Calculated properties

Q: What does r2SCAN give for V₃Ti₂C₄ (No. 12)?
A: The lowest Γ-point phonon frequency excluding acoustic modes (imaginary reported as negative) is 214.7 cm⁻¹.

Task: estimate the PBEsol result for ordered K₀.₅Na₀.₅F (No. 166).
Answer: lowest Γ-point phonon frequency excluding acoustic modes (imaginary reported as negative) -90.16 cm⁻¹, mean electronic dielectric constant ε∞ 1.741, orientationally averaged refractive index in the long-wavelength limit 1.320 and birefringence n∥ − n⊥ relative to the optic axis -0.008

Task: estimate the PBEsol result for Ca₃AlGa₂Si₂NbO₁₄ (No. 5) (+1% uniaxial strain along [100], other dimensions held).
Answer: lowest Γ-point phonon frequency excluding acoustic modes (imaginary reported as negative) 51.49 cm⁻¹, mean electronic dielectric constant ε∞ 3.558 and orientationally averaged refractive index in the long-wavelength limit 1.886

Q: What does EAM (force field) give for Cu₂TaAg (No. 187)?
A: The lowest Γ-point phonon frequency excluding acoustic modes (imaginary reported as negative) is 41.97 cm⁻¹.

Task: estimate the PBEsol result for GaAlN2 (R-3m) (+0.8% uniaxial strain along [11-20]).
Answer: lowest Γ-point phonon frequency excluding acoustic modes (imaginary reported as negative) 186.4 cm⁻¹, mean phonon thermal conductivity κph at a temperature of 300 K 16.92 W/(m·K), lattice contribution to the thermal conductivity normal to the c axis at 300 K 16.82 W/(m·K), κL along the c axis at 300 K 17.12 W/(m·K) and isotopically pure lattice thermal conductivity κ_pure at 300 K, averaged over x, y and z 17.02 W/(m·K)

Q: What does HSE06 give for FeSi (No. 221) (+1% biaxial strain in the (110) plane)?
A: The lowest Γ-point phonon frequency excluding acoustic modes (imaginary reported as negative) is 292.7 cm⁻¹.

Q: What does PET-OMAD-S (machine-learned potential) give for HgTe (P3221) (+2% biaxial strain in the (11-20) plane)?
A: The lowest Γ-point phonon frequency excluding acoustic modes (imaginary reported as negative) is 17.82 cm⁻¹.

Task: estimate the PBEsol result for InTi₅ (No. 189) (-1% biaxial strain in the (0001) plane).
Answer: lowest Γ-point phonon frequency excluding acoustic modes (imaginary reported as negative) 116.1 cm⁻¹

Q: What does PBEsol give for PtTiZr (No. 129)?
A: The lowest Γ-point phonon frequency excluding acoustic modes (imaginary reported as negative) is 77.49 cm⁻¹.

Q: What does HSE06 give for RbVSe2 (I-4m2)?
A: The lowest Γ-point phonon frequency excluding acoustic modes (imaginary reported as negative) is 65.38 cm⁻¹.

Task: estimate the PBEsol result for CdRb₂Cl₂Br₂ (No. 139).
Answer: lowest Γ-point phonon frequency excluding acoustic modes (imaginary reported as negative) 41.20 cm⁻¹, mean electronic dielectric constant ε∞ 3.109, orientationally averaged refractive index in the long-wavelength limit 1.763 and birefringence n∥ − n⊥ relative to the optic axis 0.003

Task: estimate the r2SCAN result for Zr₃MgN (No. 47) (-3.6% biaxial strain in the (100) plane, other dimensions held).
Answer: lowest Γ-point phonon frequency excluding acoustic modes (imaginary reported as negative) 146.0 cm⁻¹

Task: estimate the r2SCAN result for B5P2AsSb2 (R3m).
Answer: lowest Γ-point phonon frequency excluding acoustic modes (imaginary reported as negative) 77.68 cm⁻¹, mean phonon thermal conductivity κph at a temperature of 300 K 149.4 W/(m·K), lattice contribution to the thermal conductivity normal to the c axis at 300 K 196.9 W/(m·K) and isotopically pure lattice thermal conductivity κ_pure at 300 K, averaged over x, y and z 172.2 W/(m·K)

Task: estimate the MACE-MPA-0 (machine-learned potential) result for Rh2O3(II)-type Ga₂O₃ (+1% uniaxial strain along [001]).
Answer: lowest Γ-point phonon frequency excluding acoustic modes (imaginary reported as negative) 127.5 cm⁻¹

Q: What does PBEsol give for ordered Ca₂MgSb₁.₅As₀.₅ (No. 8)?
A: The lowest Γ-point phonon frequency excluding acoustic modes (imaginary reported as negative) is 62.83 cm⁻¹.

Task: estimate the PBEsol result for GaZrSc₂ (No. 123).
Answer: lowest Γ-point phonon frequency excluding acoustic modes (imaginary reported as negative) 126.1 cm⁻¹, phonon-limited in-plane resistivity ρab at 300 K 38.04 micro-ohm cm, ρc (phonon-limited, 300 K) 73.15 micro-ohm cm, EPC constant λ 0.550 and mean free path le of conduction electrons at 300 K 2.879 nm